Simulation summary

At the PBEsol level, Ge3N4 in P31c (+3.6% uniaxial strain along [0001]) shows an average volume per atom of 12.7 Å^3/atom.
According to PET-OMat-S (machine-learned potential), tetragonal Cr2Nb2CN in P4mm, no. 99 has an average volume per atom of 11.6 Å^3/atom.
At the PBEsol level, tetragonal Ti-Co-Al compound TiCo2Al2 in I4mm, no. 107 (uniaxial strain ε = -1% along [100]) shows an average volume per atom of 12.4 Å^3/atom.
At the rigid-ion Morse (force field) level, orthorhombic TiGeO4 in Cmmm, no. 65 shows an average volume per atom of 9.9 Å^3/atom.
According to LDA, trigonal indium aluminum nitride InAlN2 in P3m1, no. 156 has an average volume per atom of 12.5 Å^3/atom.
According to rSCAN, Li5TaO5 in C2/m has an average volume per atom of 9.7 Å^3/atom.
At the PBE level, tetragonal Hf-Mn-Ni compound Hf9Mn8Ni3 in I4/m, no. 87 shows an average volume per atom of 15.4 Å^3/atom.
According to PET-OMAD-S (machine-learned potential), rhombohedral Ag-Al compound AgAl in R-3m, no. 166 (-1.2% (0001) biaxial strain) has an average volume per atom of 15.8 Å^3/atom.